{"compound": "HgNa₃F₆", "space_group": "R3, rhombohedral", "method": "DFT-r2SCAN", "remark": "doubtful: the average over energy may be far from the value at the Fermi level itself, and can even change the other way", "electronic density of states near the Fermi level (within about 0.2 eV) [states/eV per atom]": 1.020}
{"compound": "Cd₅MgSe₂Te₄", "space_group": "P3m1, trigonal", "method": "DFT-r2SCAN", "E_f [eV atom⁻¹]": -0.70}
{"compound": "ZrTiSi2", "space_group": "Pmn21", "method": "DFT-PBEsol", "cell volume per atom [Å³/atom]": 15.9}
{"compound": "TaPO", "space_group": "P2₁/c, monoclinic", "method": "DFT-PBEsol", "electronic density of states near the Fermi level (within about 0.4 eV) [states/eV per atom]": 0.375}